Task: estimate the HSE06 hybrid DFT result for YTiNO₂ (space group I2₁2₁2₁).
Answer: average volume per atom 11.4 Å³ per atom

Q: What does rev-vdW-DF2 give for AlGaS₃ (space group R3m)?
A: The average volume per atom is 18.6 Å³ per atom.

Task: estimate the GGA-PBEsol result for Zn₂GaAl (space group C2/m).
Answer: average volume per atom 15.4 Å³ per atom

Task: estimate the r2SCAN meta-GGA result for Ta2Ge3 (space group C2/m).
Answer: average volume per atom 16.5 Å³ per atom

Task: estimate the rigid-ion Morse (force field) result for Ca₂MnO₃ (space group Immm) (uniaxially strained by +1.2% along [010]).
Answer: average volume per atom 12.9 Å³ per atom

Q: What does GGA-PBEsol give for Ba₂ScBiN₆ (space group P4/mmm) (uniaxially strained by +2.4% along [110])?
A: The average volume per atom is 15.8 Å³ per atom.

Q: What does r2SCAN meta-GGA give for NiB4 (space group R-3m) (-1.6% biaxial strain in the (0001) plane)?
A: The average volume per atom is 7.1 Å³ per atom.

Q: What does MACE-MPA-0 (machine-learned potential) give for Ir₅Pt₃ (space group I4̄m2)?
A: The average volume per atom is 14.7 Å³ per atom.

Task: estimate the rVV10 result for Sn₂Te₃ (space group R3̄m) (+3% biaxial strain parallel to (0001)).
Answer: average volume per atom 34.1 Å³ per atom

Q: What does SG4 give for Y2Pd6Al (space group C2/m)?
A: The average volume per atom is 17.4 Å³ per atom.

Q: What does GGA-PBEsol give for TiCo₂Si₆ (space group P3̄m1)?
A: The average volume per atom is 13.8 Å³ per atom.

Task: estimate the r2SCAN meta-GGA result for Ni₈B₃C (space group P422) (+2.4% biaxial strain parallel to (110)).
Answer: average volume per atom 8.7 Å³ per atom